When a (110)-oriented orthorhombic TiMoN surface (Imma) (thickness t = 7.4 Å) is calculated with PET-OMat-S (machine-learned potential), the surface energy σ is 2.46 J m⁻².
When the (001) surface of KF (Fm-3m) (15.9 Å film) is calculated with DFT-PBEsol, the surface energy σ is 0.19 J m⁻².
We ran MACE-MPA-0 (machine-learned potential) on a (11-20)-oriented rhombohedral PbMgSSe surface (R3m) (thickness t = 8.0 Å) and found that its surface energy σ is 0.26 J m⁻².
When a (11-20)-oriented rhombohedral BeGeAs2 surface (R3m) (thickness t = 7.6 Å) is calculated with PBE+D3(BJ) (remark: doubtful: it includes the strain energy of another functional's geometry), the surface energy σ is 0.98 J m⁻².
When the (11-20) surface of MnVC2 (P-6m2) (5.4 Å film) is calculated with DFT-PBEsol (remark: doubtful), the surface energy σ is 3.41 J m⁻².
When a (111)-oriented L12 TiCo3 surface (Pm-3m) (thickness t = 8.2 Å) is calculated with DFT-PBEsol, the surface energy σ is 2.62 J m⁻².
We ran DFT (LDA) on a (100)-oriented monoclinic GaAlO3 surface (C2/m) (thickness t = 11.7 Å) (remark: doubtful: it includes the strain energy of another functional's geometry) and found that its surface energy σ is 0.96 J m⁻².
When the (100) surface of Si2CGe (P-4m2) (12.2 Å film) is calculated with DFT-PBE (remark: doubtful: it includes the strain energy of another functional's geometry), the surface energy σ is 0.40 J m⁻².
When a (110)-oriented tetragonal CsRbFCl surface (P4mm) (thickness t = 9.5 Å) is calculated with DFT (LDA), the surface energy σ is 0.16 J m⁻².
We ran DFT (r2SCAN) on a (100)-oriented monoclinic Re2SiGe surface (P21) (thickness t = 9.6 Å) (remark: doubtful: it includes the strain energy of another functional's geometry) and found that its surface energy σ is 1.97 J m⁻².
We ran DFT-PBEsol on a (110)-oriented cubic LiI surface (Fm-3m) (thickness t = 12.8 Å) and found that its surface energy σ is 0.23 J m⁻².
When a (11-20)-oriented trigonal GaAlAsSb surface (P3m1) (thickness t = 4.2 Å) is calculated with PET-OMAD-S (machine-learned potential), the surface energy σ is 0.48 J m⁻².
We ran DFT-PBE on a (100)-oriented t-HfO2 surface (thickness t = 12.4 Å) (remark: doubtful: it includes the strain energy of another functional's geometry) and found that its surface energy σ is 1.24 J m⁻².
When a (010)-oriented monoclinic TaNb2P3 surface (Cc) (thickness t = 21.1 Å) is calculated with WC (remark: doubtful: it includes the strain energy of another functional's geometry), the surface energy σ is 2.66 J m⁻².
When a (11-20)-oriented 2H-CuInO2 surface (thickness t = 5.0 Å) is calculated with DFT (LDA) (remark: doubtful: it includes the strain energy of another functional's geometry), the surface energy σ is 1.14 J m⁻².
We ran DFT-PBE on a (11-20)-oriented CuPt-ordered Ga2PAs surface (thickness t = 7.8 Å) (remark: doubtful: it includes the strain energy of another functional's geometry) and found that its surface energy σ is 0.61 J m⁻².